We ran DFT (PBEsol) on NaCaNi4In4 (space group P-1) and found that its v_L (polycrystal) is 3.949 km s⁻¹, its transverse elastic wave velocity in the polycrystal is 1.976 km s⁻¹ and its Debye temperature derived from elastic moduli is 245.2 K.

When Se-site N (N_{Se}) (3-fold site) in rhombohedral Mo3 Se4 (space group #148) (1 in every 16 substituted) is calculated with HSE06 hybrid DFT (remark: doubtful: it includes the strain energy of another functional's geometry), the substitutional energy is 1.14 eV.